formula	space group	case	method	remark	isotropic ¹⁷⁷Hf hyperfine coupling a [MHz]	axial ¹⁷⁷Hf hyperfine coupling b (A∥ = a + 2b) [MHz]
monoclinic HfO2	P21/c	Ti on Hf's site next to interstitial Li, charge 0, spin 1/2, about C1 symmetry, nucleus: Hf with 7 O at 2.04 to 2.25 Å, 3.37 Å from the atom with the most spin	PBEsol on HSE06 geometries	hardly checked against measurements for such a metal; the isotropic part lacks core polarization	8.17	-0.24